DFT results

Task: estimate the r²SCAN+rVV10 result for LuAgSe2 (lutetium silver selenide) (P2_12_12_1).
Answer: ΔHf -1.35 eV per atom

Task: estimate the r²SCAN+rVV10 result for Sc3Cu4Ge4 (Immm).
Answer: crystallographic density Dx 6.59 g/cm3, signed distance to the hull of all other phases (positive above) -40 meV atom⁻¹, E_coh 4.76 eV per atom and DOS(EF) 0.19 per eV per atom